## BaAuGe3 (I4mm)
DFT-PBEsol results
minimum optical phonon frequency ω_min at the Γ point (imaginary modes negative): 76.82 cm⁻¹
phonon-induced electrical resistivity parallel to the basal plane at 300 K: 12.86 μΩ-cm
ρph(300 K) along c: 63.94 μΩ-cm
λ: 0.356
average distance an electron travels between collisions at 300 K: 11.52 nm

## tetragonal ordered Zn2Se0.5S0.5Po (No. 82)
hybrid DFT (HSE06) results
effective mass of electrons: 0.08 m₀

## tetragonal Rh2CuGe (No. 123)
DFT (r2SCAN) results
unit-cell edge length a: 4.212 Å
lattice parameter c: 2.961 Å
ρ_calc: 10.81 g cm⁻³
average nearest-neighbor distance: 2.574 Å

## orthorhombic Pd3Ag (No. 65)
DFT (r2SCAN) results
DOS near EF (about ±0.4 eV): 1.022 states/eV per atom

## orthorhombic MnCoIrSn (No. 47)
DFT-PBEsol results
remark: without LO-TO splitting
highest Γ-point phonon frequency: 248 cm⁻¹

## tetragonal ordered YGa0.5Al0.5N2 (No. 82), with the lattice vectors of In2GaAlN4
PBE0 results
calculated bandgap energy: 4.5 eV

## beta-bismuth tetratitanate
hybrid DFT (HSE06) results
calculated bandgap energy: 3.6 eV
measured: Bi2Ti4O11 (monoclinic, C2/c): optical gap 3.24 eV (powder, UV-Vis diffuse reflectance)

## cubic SrErIr4 (No. 216)
PET-OMat-S (machine-learned potential) results
Hill shear modulus: 55.65 GPa
VRH Young's modulus: 150.6 GPa
elastic constant C11: 231.0 GPa
elastic constant C12: 141.4 GPa
elastic constant C44: 64.35 GPa
VRH Poisson's ratio: 0.353